Calculated properties

Formula	Space group	Theory	Remark	ΔEf [eV/atom]	lab value
In2Ga3AlP6	C2	PBE+D3	doubtful: it includes the strain energy of another functional's geometry	-0.40	-
Hf2ZrS2Se4	P3m1	r2SCAN+D3(BJ)	-	-1.67	-
Cs2LiGaH5F	Cm	PBEsol	-	-0.69	-
Ba2SrSn3O9	P-3m1	PBE	-	-2.17	-
Mo3Se5S	Cm	LDA	-	-0.75	-
Pb4SSe2Te	Pmmm	LAK	-	-0.65	-
Cs2ZnCl4	P21/m	vdW-DF-cx	doubtful: it includes the strain energy of another functional's geometry	-1.85	Cs2ZnCl4 (Pnma): formation enthalpy -1340.5 kJ/mol (298.2 K, solution calorimetry)
BaZnAsF	P4/nmm	SevenNet-l3i5 (machine-learned potential)	-	-1.91	-